Q: What does r2SCAN+rVV10 shifted to the HSE06 gap give for rhombohedral LaMg3As3 (lanthanum magnesium arsenide) (R-3)?
A: The computed onset–gap separation (E_onset − E_gap) is 0.55 eV, the direct absorption onset at α = 10 μm⁻¹ is 2.36 eV, the optical absorption coefficient for vertical transitions at a wavelength of 589 nm is 0.00 per μm and the η_max of an ideal 0.5 μm thick solar cell (direct transitions only) is 13.4 %.